First-principles data

We ran hybrid DFT (HSE06) on Na2Mg(CO3)2 in R-3 and found that its theoretical direct band gap is 6.73 eV. When GaGeI3Br2 in P-1 is calculated with r2SCAN+D4, the ρ is 4.33 g/cm3 and the energy above the convex hull of competing phases is 19 meV/atom.